Calculated properties

* TiUCsTe5 (No. 51): r²SCAN+rVV10 theoretical band-gap energy 0.00 eV
* chalcopyrite MgSiP2: HSE06 theoretical band-gap energy 1.96 eV [expt.: band gap = 2.03 eV (chalcopyrite)]
* TiOF (No. 12): r2SCAN theoretical band-gap energy 0.00 eV
* NbTl2CsS4 (No. 121): HSE06 theoretical band-gap energy 3.17 eV